Calculated properties

At the r2SCAN meta-GGA level, Sb_{S} in zinc-blende cadmium monosulfide [F-43m] (remark: this charge state isn't settled) shows a distance from the Sb atom to its nearest neighbour, Cd (charge +1) of 2.76 Å and a displacement of the Sb atom from the lattice site (charge +1) of 0.02 Å.